compound; case; theory; remark; vertical -1 → -2 transition level above the valence band maximum of orthorhombic Hf₀.₅Zr₀.₅O₂ [eV]; E_relax after vertical transition (-1 → -2) [eV]; vertical -2 → -1 transition level above the valence band maximum of orthorhombic Hf₀.₅Zr₀.₅O₂ [eV]; E_relax after vertical transition (-2 → -1) [eV]; ΔQ (-1/-2) [amu^½ Å]
O vacancy close to the o-Hf₀.₅Zr₀.₅O₂(100)/a-Al₂O₃ heterointerface; interface 1, 5.9 Å deep in orthorhombic Hf₀.₅Zr₀.₅O₂, 1 bonds to Hf and 2 to Zr; HSE06; "one site in one model; a metastable level; this method missed its lab check; includes rebonding"; 5.84; 0.87; 4.17; 0.81; 6.1